DFT results

Q: What does DFT-r2SCAN give for the C–Li complex (C_O–Liᵢ) in low quartz (O₂Si) (defect charge of -1)?
A: The Bader charge of one Si atom 3.7 Å from the defect center is 3.11 e, the Bader charge of one Si atom 4.0 Å from the defect center is 3.20 e, the Bader charge of one O atom 4.0 Å from the defect center is -1.63 e, the mean Bader charge on 3 O atoms at 4.3 Å from the defect centre is -1.63 e, the Bader charge of one Si atom 5.1 Å from the defect center is 3.23 e and the Bader charge of one O atom 5.2 Å from the defect center is -1.63 e.

Task: estimate the DFT-r2SCAN result for substitutional Au on the Ba site (Au_Ba) in rhombohedral BaO₃Ti (remark: the spin is unsure).
Answer: unpaired electron count at charge +3 0.0, unpaired electron count at charge +2 1, unpaired electron count at charge +1 0.0, unpaired electron count at charge -1 0.0 and local magnetic moment on the Au atom in charge state +2, within its PAW sphere 0.31 μB

Q: What does r²SCAN ΔSCF on r²SCAN+rVV10 geometries give for a Cl atom (bonded to H, and to Ti of the surface; donating an H bond to O) of intact adsorbed HCl on clean (101)-oriented anatase-type TiO₂ surface (at a coverage of 0.86/nm²) (remark: its lab check passed, but had no case like this)?
A: The Cl 2p3/2 core ionization energy (relative to the vacuum level of the surface with no adsorbate, calibrated using one experimental peak) is 205.62 eV.

Task: estimate the r²SCAN+rVV10 result for Al diffusion in bulk Cu (remark: the same calculation in r2SCAN missed its lab check).
Answer: relative energy of substitutional Al, referenced to the most stable Al state there 0.00 eV and relative stability of the Al_Cu–V_Cu pair (energy above the most stable Al state there) 1.22 eV

Q: What does DFT-r2SCAN give for a Zn atom (bonded to 4 O; 2.41 Å from the defect) at an O vacancy with one H 3.4 Å away (charge -1; as H on metal; the missing O was bonded to 3 In and 1 Zn; the metals nearest to the vacant site are Zn at 1.6 Å, In at 1.9 Å, In at 1.9 Å, In at 2.8 Å and In at 3.4 Å) in indium zinc oxide (amorphous, 1 In per 1 Zn) (remark: not checked against measurements; a learned potential made the glass; it may ionize in a larger cell; metals trap two of the electrons, and in HSE06 such forms are almost never as stable as charge +1; without the cell's charged background, about 0.2 eV higher per unit of positive charge; with the core hole its sign may differ)?
A: The ΔEB(Zn 1s, initial state) with respect to the pristine-film Zn average is 0.31 eV and the change in the atom's initial-state Zn 1s binding energy on introducing the defect is 0.11 eV.

Q: What does DFT-HSE06 give for the Sc–vacancy complex (Sc_Si–V_C) in 4H-CSi (4H polytype, charge 0, spin 1/2, on the hexagonal site of C and the quasi-cubic site of Si, about Cs symmetry, nucleus: Si with 4 C at 1.88 to 1.89 Å, 3.01 Å from the atom with the most spin, mean of 2 alike) (remark: the isotropic part lacks core polarization)?
A: The ²⁹Si Fermi contact term is -15.9 MHz and the anisotropic ²⁹Si hyperfine constant b (A∥ = a + 2b) is -1.77 MHz.

Task: estimate the DFT-HSE06 result for substitutional Ta on the Ga site (Ta_Ga) in zinc-blende AsGa (charge +1, spin 1/2, about D2d symmetry, nucleus: Ta with 4 As at 2.50 Å, part of the defect and with the most spin) (remark: transition-metal guests' couplings missed their lab check; much of the isotropic part may be the PAW potential's error; the PAW potential made test molecules' isotropic parts too large; the orbital term is left out, and may be large; the isotropic part lacks core polarization; in a test radical the isotropic part was over 25% off the all-electron value).
Answer: isotropic hyperfine interaction parameter for tantalum-181 -132 MHz

Task: estimate the RPBE result for in-plane diffusion of Al in the Σ3 (112)/[11̄0] symmetric tilt GB of BCC Mo (remark: the same calculation in r2SCAN missed its lab check).
Answer: activation energy for diffusion along [11̄0] (including any defect formation energy) 3.70 eV, activation energy for diffusion along [111̄] (including any defect formation energy) 3.48 eV, activation energy difference relative to bulk diffusion, along the easiest direction -0.50 eV and lowest grain-boundary diffusion activation energy relative to bulk, including the segregation energy -0.52 eV